Calculated properties

An O atom (of a hydroxyl; neighbours Ga at 2.00 Å (which has 6 O), Ga at 2.00 Å (5 O), Ga at 2.32 Å (5 O); H at 1.006 Å; 1.01 Å from the defect) at interstitial H (charge +1; as a hydroxyl; nearest metals Ga at 2.4 Å, Ga at 2.5 Å, Ga at 2.6 Å, Ga at 2.6 Å and Ga at 2.7 Å) in amorphous Ga2O3 was studied in r2SCAN ΔSCF (remark: a learned potential made the glass; without the cell's charged background, about 0.2 eV higher per unit of positive charge), where its O 1s core-level shift (CLS) from the mean O binding energy in the pristine film equals 1.08 eV. Within r2SCAN with semicore states, an O atom (bonded to 3 Ga at 1.85 to 1.95 Å) in gallium zinc oxide (amorphous, 2 Ga per 1 Zn) (defect-free quenched configuration #1) (remark: such values missed their lab check; a learned potential made the glass) is found to have a C_Q(¹⁷O) of 6.46 MHz. Within PBEsol + Landauer transport, the hcp Zr (32-52) twin boundary (remark: the same calculation in r2SCAN missed its lab check; may include another fault beside the boundary; a lower structure may exist; may depend on the cell's size) is found to have an AR of 2.18 fΩ m², a mean electron reflectivity of 53.3 % and a conductance per area from the Landauer formula of 0.2440 ×10¹⁵ S/m². gaseous ScHCl2 (name: dichlorohydridoscandium) was studied in B2GP-PLYP-D3(BJ)//ωB97X-D3(BJ) (remark: not checked against measurements), where its vertical IE equals 10.66 eV, its adiabatic ionization potential with rearrangement of the cation equals 9.30 eV, its electron affinity (vertical) equals 1.23 eV, its adiabatic electron affinity equals 1.47 eV and its anion VDE equals 1.72 eV. Within r²SCAN, an In atom (bonded to 5 O and 1 H; to 5 O without the defect; 2.09 Å from the defect) at interstitial H (charge -1; as H on metal; nearest metals In at 1.9 Å, In at 2.1 Å, In at 3.6 Å, In at 3.7 Å and In at 3.8 Å) in indium zinc oxide (amorphous, 2 In per 1 Zn) (remark: such values missed their lab check, which had only other elements; a learned potential made the glass; usually not the lowest form at this charge) is found to have a QCC C_Q for In-115 of -137 MHz and an asymmetry parameter η of the electric field gradient tensor of 0.36. Within HSE06 ΔSCF on r2SCAN+rVV10 geometries, a Mo atom (in ClMoO2; bonded to 2 O and Cl, and to 2 O and N of the surface) of the adsorbed product of the step N-H* + MoO2Cl2 → N-MoO2Cl* + HCl on aminated m-HfO$_{2}$(001) surface with bridging NH$_{2}$ and bridging OH coverages of 3.8 and 3.8 nm⁻², respectively (adsorption density 0.95 nm⁻²) (remark: its lab check passed, but had no case like this; the surface is metastable, as it has a lower form; its calibration, in a metal, may not carry over; the product may have lower forms; less sure, as electrons probably drifted into a level that the hole pulls down; functionals disagree widely; less sure for a transition metal in a compound) is found to have a Mo 3d5/2 BE (vs. E$_{vac}$ of the adsorbate-free surface, one-point calibration to experiment) of 237.24 eV. Within B2GP-PLYP-D3(BJ)//ωB97X-D3(BJ), the gas-phase ion-pair formation e⁻ + ZnHEt → ZnEt⁺ + H⁻ + e⁻ (remark: not checked against measurements) is found to have an E$_{th}$ (thermochemical, 0 K) of 9.63 eV. Within ωB97X-D3(BJ), an intermediate in the gas-phase ligand-exchange reaction Ti(CH$_{3}$)Cl$_{3}$ + AlH$_{3}$ → TiHCl$_{3}$ + AlH$_{2}$(CH$_{3}$) (singlet, both breaking and forming bonds present) is found to have an entropy difference ΔS vs. free reactants (298 K, 1 bar) of -149.7 J/(mol K), a length of the extra titanium-aluminum bond connecting the two reaction partners of 2.80 angstrom, a Mayer bond order of the additional Ti–Al bond between the two reactants of 0.32, a length of the extra hydrogen-aluminum bond connecting the two reaction partners of 2.01 angstrom, a Mayer bond order of the additional H–Al bond between the two reactants of 0.13 and a q$_{Hirshfeld}$ (first reactant fragment) of 0.04 e.